An O substitutional on N in w-AlN (charge 0, spin 1/2, about Cs symmetry, nucleus: Al with 3 N at 1.88 to 1.94 Å and 1 O at 2.03 Å, with the most spin, mean of 2 alike) was studied in DD-PBE0 on HSE06 geometries (remark: this charge is never the stable one), where its aluminum-27 nuclear quadrupole coupling eQV_zz/h equals 9.48 MHz and its atomic spin population (Voronoi partitioning) equals 0.199 electrons.
Within DFT-HSE06, a vacancy on the Al sublattice in θ-Al2O3 (No. 12) (charge +1, spin 1, on the Al site with 4 O at a mean 1.77 Å, about C1 symmetry, nucleus: Al with 5 O at 1.79 to 1.95 Å, part of the defect, 3.49 Å from the atom with the most spin) (remark: the state is in doubt) is found to have an aluminum-27 nuclear quadrupole coupling eQV_zz/h of -8.86 MHz, an EFG asymmetry parameter η of 0.59, an atomic spin population (Voronoi partitioning) of -0.002 electrons and a p-projected spin magnetization within the atom's PAW sphere of -0.001 electrons.